DFT results

When La2Ag4AlCdIn2 (P4mm) is calculated with MACE-MPA-0 (machine-learned potential), the formation energy per atom is -0.28 eV atom⁻¹.
We ran r2SCAN+SOC on Mg$_2$SeTe (P4/mmm) and found that its computed direct band gap is 1.334 eV.